Simulation summary

RPBE on r2SCAN+rVV10 geometries gives one Pb atom on freestanding single-layer h-BN with an isolated N monovacancy (remark: not checked against measurements) a top-to-bottom penetration barrier (E_b) from the as-landed adsorbed state of 6.41 eV and a permeation barrier through the sheet from the lower side, relative to the adsorption site where the atom lands of 6.41 eV.